Computed values

Formula  Case  Theory  Remark  Voronoi spin population of the atom [electrons]
hexagonal lanthanum sesquioxide  H–H defect pair (H<sub>i</sub>–H<sub>i</sub>), charge -1, spin 1/2, about C2 symmetry, nucleus: La with 7 O at 2.35 to 2.76 Å, 4.81 Å from the atom with the most spin, mean of 2 alike  r2SCAN on HSE06 geometries  this charge is never the stable one  0.004